Computed values

MnFe2CoB2 in Cm, #8, +1.6% biaxial strain in the (001) plane by PBE => volume 9 Å³ per atom
Mg2AsI in R3m, #160, -1.5% uniaxial strain along [11-20] by MACE-MPA-0 (machine-learned potential) => volume 32 Å³ per atom